First-principles data

UThSb2As2 (I4/mmm) | the free ion's multiplets | free f ion's effective moment at 300 K 3.7 μB
TaLuC2 (R-3m) | GGA-PBE | energy of formation -0.60 eV/atom